Calculated properties

Task: estimate the r2SCAN meta-GGA result for a (0 1 0)-oriented monoclinic Rb₂Na₃Br₅ surface (C2/m, #12) (t_film = 8.9 Å).
Answer: E_vac − E_CBM 1.6 eV